Calculated properties

ordered Hf0.5Ti0.5B in #26 | GGA-PBEsol | enthalpy of formation -0.82 eV per atom
HfRu2NbO8 in #10 | LAK (remark: doubtful: it includes the strain energy of another functional's geometry) | enthalpy of formation -2.37 eV per atom